Simulation summary

| Crystal | Space group | System | Functional | Result |
|---|---|---|---|---|
| Ga4NP2As | Pm | S substituting for N, 1 in 4 | DFT-r2SCAN | lattice constant a 6.154 Å; lattice constant b 3.801 Å; lattice constant c 6.507 Å; mean distance from the doped site to its 4 nearest neighbours 2.462 Å; change in volume per atom 4.038 % |
| intermetallic Mo6IrPt | Pm-3, cubic | - | DFT-r2SCAN | lattice constant a 4.983 Å |
| intermetallic IrCo8Ni3 | P3m1, trigonal | substitutional Mn on the Ni site (site 3 of 3), Mn doping level: 16.7% | DFT-r2SCAN | lattice constant a 2.540 Å; lattice constant c 24.20 Å; mean distance from the doped site to its 12 nearest neighbours 2.546 Å; change in volume per atom 1.164 % |
| MgHg2Se3 (magnesium mercury selenide) | Cm, monoclinic | - | DFT-PBEsol | lattice constant a 7.426 Å; lattice constant b 12.87 Å; lattice constant c 4.320 Å; density 6.549 g/cm³; mean distance to the nearest neighbour 2.602 Å; mean distance from Mg to its 4 nearest neighbours 2.575 Å |